HSE06 run on SnGeO3 (100) surface [P21/c, monoclinic], O termination above Ge, from the bulk band edges finished: E_vac − E_VBM = 6.4 eV
HSE06 run on C5H4N2O5Pb (001) surface [P21/c, monoclinic], H (out of PbH2O) termination above H (out of PbH2O), O (out of CO2N), H (out of CHON), CON (out of CHON), C3O, CON (out of CO2N), H, PbHO (out of PbH2O), PbHO (out of PbH2O) and H, from the bulk band edges finished: E_vac − E_VBM = 6.3 eV
r2SCAN+U run on layered perovskite potassium tetrafluoromanganate(II), (110) facet, half a plane of F termination above K2MnF2, from the bulk band edges finished: E_vac − E_VBM = 5.3 eV
HSE06 run on Gd2O3 [Ia-3], (110) surface, ending in Gd4O6 over GdO2, from the bulk band edges finished: E_vac − E_VBM = 5.5 eV